Computed values

With rev-vdW-DF2, we obtain for the decomposition of NH3* to NH2* + H* over Ru(0001) in the presence of coadsorbed cyclopentadienyl (Cp) at 1.3 nm⁻² (1.59 nm² cell) (remark: not checked against measurements) a reaction energy relative to isolated adsorbed species, without coadsorbate interactions of -0.28 eV.

With LAK on r2SCAN geometries, we obtain for a Ga atom (bonded to 5 O at 1.80 to 2.20 Å) in amorphous In-Ga-Zn-O (In:Ga:Zn = 2:1:2) (defect-free, quenched sample 2) (remark: such values missed their lab check; a learned potential made the glass; the sign means little, as η is near 1) a ⁷¹Ga quadrupole coupling constant (C_Q) of 27.5 MHz.

With CCSD(T)//ωB97X-D3(BJ), we obtain for the gas-phase electron–B(GeH3)Cl2 collision process yielding the B(GeH3)Cl⁺ fragment ion, a neutral Cl atom and 2 free electrons (remark: not checked against measurements) a thermochemical threshold Eth(0 K) of 11.85 eV.

Calculations on Ir on Si's site in α-quartz SiO2 in P3221 (net spin 3 μB at charge 0 and 2 μB at charge -1, in a metastable form at charge -1) with DFT (r2SCAN) (remark: such energies were too low in their lab check) yield a vertical emission energy for radiative electron capture at charge state 0 of 1.92 eV, a vertical photoionisation energy for electron release from charge state -1 of 3.94 eV, a vertical emission energy for radiative hole capture at charge state -1 of 2.67 eV and a vertical hole photoionization energy of the defect in charge state 0 of 4.69 eV.

Calculations on V_N near the interface of coherently strained Al0.25Ga0.75N on GaN(0001) (1.0 Å into the Al0.25Ga0.75N from interface 1, the Ga face, (0001), of GaN against Al0.25Ga0.75N, at a site bonded to 4 Ga) with hybrid DFT (HSE06) (remark: one site in one model) yield a total spin magnetisation in charge state 0 of 1 μ_B, a d(Ga–Ga), shortest across the vacancy in the 0 charge state of 2.92 Å and a Hirshfeld spin population of the most spin-polarized atom, Ga, charge state 0 of 0.14 μ_B.

With PBE0-D3(BJ)//ωB97X-D3(BJ), we obtain for the gas-phase ion-pair formation e⁻ + VO(OiPr)3 → VO(OiPr)2⁻ + OiPr⁺ (rearranged) + e⁻ (remark: not checked against measurements) a thermochemical threshold Eth(0 K) of 7.99 eV.

With a collision-limit estimate on ωB97M-V//PBE0-D3(BJ), we obtain for the gas-phase reaction Ti(OMe)4(NMe3) → Ti(OMe)4 + NMe3 (remark: not checked against measurements) an upper-limit estimate of log10(k∞ / s⁻¹) at T = 200 °C of 12.4.

With PBE0-D3(BJ)//ωB97X-D3(BJ), we obtain for the gas-phase electron–BOF collision process yielding the BO⁺ fragment ion, a neutral F atom and 2 free electrons (remark: not checked against measurements) a thermochemical threshold Eth(0 K) of 20.03 eV.

Calculations on a neutral B atom interacting with a neutral Tl atom in vacuum (lowest electronic state found, head-on collision, by centre-of-mass energy) with scalar-relativistic CCSD(T) (remark: not checked against measurements; lacks spin-orbit coupling, which matters here) yield an apsis of the collision at 1 eV of 1.706 Å, an apsis of the collision at 3 eV of 1.588 Å, an apsis of the collision at 10 eV of 1.378 Å, an apsis of the collision at 30 eV of 1.135 Å and an apsis of the collision at 100 eV of 0.867 Å.

Calculations on Cl_{i} diffusion in magnesium oxide (path: the lowest for long-range travel, charge +1) with hybrid DFT (HSE06) (remark: not checked against measurements) yield a lowest eigenvalue of the saddle-point elastic dipole tensor relative to the orientation-averaged ground state (positive for lattice expansion) of -10.3 eV, an intermediate principal value of the saddle-point elastic dipole tensor relative to the orientation-averaged ground state (positive = expansive) of -2.6 eV and a maximum eigenvalue of the elastic dipole difference P_saddle − ⟨Pgs⟩, with ⟨ ⟩ the average over orientations (positive = expansive) of 9.8 eV.

With scalar-relativistic r2SCAN, we obtain for an isolated pair of neutral In and Pt atoms (lowest electronic state found) an energy of the highest occupied orbital at an internuclear distance of 0.9 Å of -5.01 eV, an energy of the highest occupied orbital at an internuclear distance of 1 Å of -5.68 eV, an energy of the highest occupied orbital at an internuclear distance of 1.1 Å of -5.22 eV, an energy of the highest occupied orbital at an internuclear distance of 1.2 Å of -4.60 eV, an energy of the highest occupied orbital at an internuclear distance of 1.3 Å of -3.99 eV and an energy of the highest occupied orbital at an internuclear distance of 1.4 Å of -3.93 eV.

With rev-vdW-DF2 with HSE06 band edges, we obtain for a hydrogen interstitial defect (H_{i}) in tetragonal zirconia (with the pure elements as reservoirs) (remark: not checked against measurements) a midgap formation energy of 0.60 eV and a most stable charge state with the Fermi level at midgap of 1 e.